According to DFT (LDA), W4S5Se3 (space group P3m1) has a theoretical band gap of 0.6 eV.
According to vdW-DF-C09, monoclinic Sn7CuO8 (space group Cm) (remark: doubtful: the run may have ended in a false, metastable or unconverged electronic or spin state) has a net magnetic moment of 0.0 μB/atom.
According to DFT (LDA), cubic potassium hexabromoplatinate(IV) has a mean electron effective mass of 0.47 m_e.
According to DFT-PBE, zinc-blende InP (space group F-43m) (+2% biaxial strain in the (001) plane) has an energy relative to the unstrained cell of 5.369 meV/atom and a mean in-plane stress, positive in tension of 1.598 GPa.
At the DFT-r2SCAN level, Hf3AlC2 MAX phase (space group P63/mmc) shows a density of 10.69 g/cm³, a mean distance to the nearest neighbour of 2.377 Å, a lattice constant a of 3.277 Å, a lattice constant c of 19.60 Å and a mean distance from the Hf site to its first shell of neighbours of 2.285 Å. As measured, it has a density of 10.65 g/cm³ (theoretical density from lattice parameters) and a = 3.28, c = 19.66 Å.
At the r2SCAN+rVV10 level, Ta4NbCr3C4 (space group Pm) shows a theoretical band gap of 0.0 eV.
According to DFT-PBEsol, Ba2TiZrO6 (space group P4/mmm) has a hole mass (harmonic mean over directions) of 1.223 m_e.
According to DFT-PBE, tetragonal ordered Si0.125Ge0.875 (space group I-42m) has a volume of 23 Å³/atom.
According to DFT-r2SCAN, La2Y2Lu2O9 (space group P3m1) (-2.4% uniaxial strain along [0001]) has a volume of 14 Å³/atom.
At the DFT-PBEsol level, GeSiCSn (space group Pmm2) (at 5 GPa) shows a volume of 17 Å³/atom.
At the DFT-HSE06 level, trigonal zirconium disulfide (ZrS2) (space group P-3m1) shows a theoretical smallest direct gap of 2.286 eV.
At the DFT-PBEsol level, Sr2HfZrO6 (space group P4/mmm) shows a volume of 14 Å³/atom.
At the DFT (LDA) level, rhombohedral ordered AlP0.5As0.5 (space group R3m) shows a mean electron effective mass of 0.32 m_e.
At the DFT-PBE level, a sheet of WMoO6 (+1.5% uniaxial strain along a shortest lattice vector) shows a theoretical band gap of 1.1 eV.
At the DFT-PBEsol level, Al6N5As (space group P3m1) shows a formation energy of -1.2 eV/atom.
At the DFT-PBE level, Rb2SrBaBr6 (space group P21/c) shows a volume of 42 Å³/atom.